Computed values

According to HSE06+SOC, p-type carriers in orthorhombic Sr3SeS2 (space group Immm) has a (S²σ/τ)_max at T = 300 K of 6.3 ×10¹⁰ W/(m K² s), a (S²σ/τ)_max at T = 600 K of 22 ×10¹⁰ W/(m K² s) and a (S²σ/τ)_max at T = 900 K of 42 ×10¹⁰ W/(m K² s).

According to r²SCAN, hexagonal CuAuAl2O4 (space group P-6m2) has an elastic modulus c11 of 326 GPa, an elastic modulus c12 of 94.7 GPa, an elastic modulus c13 of 96.8 GPa, an elastic modulus c33 of 547 GPa and an elastic modulus c44 of 37.7 GPa.